DFT results

formula  space group  method  result  expt.
rhombohedral ordered Sn$_{0.5}$Ge$_{1.5}$O$_{3}$  R3, #146  rev-vdW-DF2  stiffness matrix element C33 22.87 GPa; stiffness matrix element C44 6.99 GPa; Poisson's ratio from the Hill-averaged bulk and shear moduli 0.266  -
9R-zinc sulfide  -  DFT-r2SCAN  bulk modulus K 78 GPa  ZnS (sphalerite, F-43m): bulk modulus 76.5 GPa (isothermal)
Zr4TaC4  I4/m  PET-OMAD-S (machine-learned potential)  stiffness matrix element C44 89.55 GPa; Poisson's ratio from the Hill-averaged bulk and shear moduli 0.230; polycrystalline longitudinal elastic wave velocity v$_{l}$ 6.536 km/s; polycrystalline shear wave velocity 3.871 km/s; Θ$_{D}$ (elastic) 533.8 K  -
trigonal HfNi  P31m, #157  MACE-MPA-0 (machine-learned potential)  V/N 16 Å³ per atom  -